{"formula": "N-YAM (Y4Si2O7N2)", "xc": "r2SCAN", "density [g/cm³]": 4.57, "energy above competing phases [meV/atom]": 6, "cohesive energy [eV/atom]": 6.88}